With PET-OMat-S (machine-learned potential), we obtain for BaBi2Pb (No. 123) a lowest zone-center optical phonon frequency (negative if imaginary) of -28.11 1/cm.
Experimentally, unstrained AgI (miersite, F-43m) has a refractive index of 2.2 (at 589 nm). Experimentally, unstrained AgI (zincblende, F-43m) has an electronic permittivity of 4.9. With DFT (PBE), we obtain for AgI (F-43m) (+3% biaxial strain in the (001) plane, other dimensions held) a lowest zone-center optical phonon frequency (negative if imaginary) of 72.74 1/cm, a relative permittivity εr (electronic contribution, averaged over directions) of 4.937 and a long-wavelength refractive index n∞ averaged over polarisation directions of 2.222.